Crystal & Symmetry & Functional & Result \\
\hline
LiSiON & Pca21 & DFT-r2SCAN & conduction-band effective mass along c 0.48 m_0; a-axis electron effective mass 0.52 m_0; effective electron mass in the b direction 0.55 m_0 \\
C$_{12}$H$_{14}$N$_{2}$O$_{3}$S & No. 2 & r2SCAN+rVV10 & electron effective mass at 19° from the normal to the ac plane 1.9 m_0; electron mass 18° off the [11−1] direction 9.1 m_0; electron mass 8° off the [101] direction 25 m_0 \\
NH$_{4}$La(C$_{2}$O$_{4}$)(SO$_{4}$)·H$_{2}$O & No. 14 & r2SCAN+rVV10 & effective electron mass in the b direction 2.9 m_0; electron effective mass at 9° from the normal to the bc plane 8.7 m_0; effective mass of electrons at an angle of 9° to the crystallographic c axis 14 m_0 \\
Li$_{3}$GaH$_{6}$ & No. 14 & DFT-r2SCAN & effective electron mass in the b direction 0.53 m_0; electron effective mass at 9° from the normal to the ab plane 0.54 m_0; effective electron mass at 9° to the a direction 0.66 m_0 \\
Co$_{2}$PaO$_{6}$ & No. 162 & r2SCAN+U & m$_{n}$* parallel to the (001) plane 8.6 m_0; conduction-band effective mass along c 40 m_0 \\
Rb$_{5}$AuBr$_{4}$ & No. 139 & r2SCAN+rVV10 & m$_{n}$* parallel to the (001) plane 0.36 m_0 \\
LuCu$_{2}$O$_{4}$ & No. 88 & DFT-r2SCAN & m$_{n}$* parallel to the (001) plane 1.3 m_0; conduction-band effective mass along c 1.1 m_0 \\
CsZnF$_{4}$ & No. 15 & DFT-r2SCAN & conduction-band effective mass along c 1.6 m_0; effective electron mass in the b direction 1.6 m_0; effective mass of electrons normal to the (100) plane 46 m_0 \\